formula; symmetry; case; theory; remark; result
CoPtIr2Si4; Pm; -; MACE-MPA-0 (machine-learned potential); -; cell volume per atom 14.1 Å^3/atom
TiAlB4; P6/mmm; -; DFT-r2SCAN; -; cell volume per atom 8.5 Å^3/atom
Sc2CF2; R-3m; -; B1WC; -; calculated minimum direct band gap 2.414 eV
Hf3IrAg2Al3; P-62m; at 12 GPa; DFT-PBEsol; -; "589 nm reflectivity 50.06 %; refractive index at a wavelength of 589 nm 2.875; k (589 nm) 2.831; refractive index at a wavelength of 193 nm 1.712; k (193 nm) 2.243"
Mn2Co5Pt; P4mm; -; WC; -; "density of states N(E) averaged over approximately E_F ± 0.2 eV 1.008 states/eV per atom; spin polarization near E_F -24.26 %; max. atomic spin moment m_s 3.398 Bohr magnetons"
RhSeSO8; Cm; at 8 GPa; rev-vdW-DF2; -; magnetization M 0.09 μB/atom
HfSeCl2; R3m; -; DFT (LDA); without LO-TO splitting; top zone-centre optical mode 360 cm⁻¹
Cu2CdGeTe4; I-4; -; MS-B86bl; doubtful: it includes the strain energy of another functional's geometry; formation energy from the elements -0.16 eV per atom